{"compound": "4H-SiC", "space_group": "P63mc", "system": "B on Si's site next to Mg on Si's site, 4H polytype, charge 0, spin 3/2, on the quasi-cubic site of Si and the quasi-cubic site of Si, about C1 symmetry, nucleus: B with 4 C at 1.67 to 1.77 Å, part of the defect, 1.67 Å from the atom with the most spin", "method": "r2SCAN on HSE06 geometries", "remark": "the ground state is unsure; in a test radical the isotropic part was over 25% off the all-electron value", "¹¹B isotropic HFCC [MHz]": -8.26, "axial part b of the boron-11 hyperfine tensor (where A∥ = a + 2b) [MHz]": 0.68}
{"compound": "c-BN", "system": "substitutional Cu on the B site, charge +1, spin 3/2, about Td symmetry, nucleus: B with 4 N at 1.56 to 1.57 Å, 3.62 Å from the atom with the most spin, mean of 6 alike", "method": "PBEsol on HSE06 geometries", "¹¹B isotropic HFCC [MHz]": -0.30, "axial part b of the boron-11 hyperfine tensor (where A∥ = a + 2b) [MHz]": 0.32, "nuclear quadrupole coupling constant of ¹¹B [MHz]": -0.06, "Voronoi spin population of the atom [electrons]": 0.000}
{"compound": "GaAs", "system": "pair made of substitutional B on the Ga site and antisite Ga on the As sublattice, charge +1, spin 1/2, about Cs symmetry, nucleus: B with 1 Ga at 2.09 Å and 3 As at 2.14 to 2.16 Å, part of the defect, 2.09 Å from the atom with the most spin", "method": "HSE06", "remark": "probably depends on the cell's size; in a test radical the isotropic part was over 25% off the all-electron value", "¹¹B isotropic HFCC [MHz]": -12.3, "axial part b of the boron-11 hyperfine tensor (where A∥ = a + 2b) [MHz]": -0.38}
{"compound": "wurtzite GaN", "space_group": "P63mc", "system": "B on Ga's site next to Mn on Ga's site, charge +1, spin 3/2, about C1 symmetry, nucleus: B with 4 N at 1.65 to 1.67 Å, part of the defect, 3.15 Å from the atom with the most spin", "method": "HSE06", "remark": "in a test radical the isotropic part was over 25% off the all-electron value", "¹¹B isotropic HFCC [MHz]": 5.21, "axial part b of the boron-11 hyperfine tensor (where A∥ = a + 2b) [MHz]": 1.01}